Calculated properties

Aluminum-site scandium next to a nitrogen self-interstitial in wurtzite AlN (charge +1, spin 1, about Cs symmetry, nucleus: N with 1 N at 1.26 Å, 1 Al at 1.83 Å and 1 Sc at 2.14 Å, part of the defect and with the most spin) was studied in HSE06, where its isotropic hyperfine parameter A_iso of ¹⁴N equals 12.8 MHz, its ¹⁴N dipolar HFCC A_dip (A∥ = A_iso + 2A_dip) equals -13.0 MHz, its e²Qq/h (¹⁴N) equals -0.93 MHz, its quadrupolar asymmetry parameter ηQ equals 0.28, its ∫(ρ↑ − ρ↓) dV over the atom's Voronoi cell equals 0.918 electrons and its site-projected net spin of s character (PAW sphere) equals 0.020 electrons.